First-principles data

Q: What does r2SCAN+rVV10//rev-vdW-DF2 give for MoO₂(C₂H₅)Br* dissociation to MoO₂(C₂H₄)Br* + H* at the (110) surface of molybdenum (remark: the same calculation in rev-vdW-DF2 missed its lab check)?
A: The activation energy (E_a) relative to the adsorbed reactant state is 0.61 eV.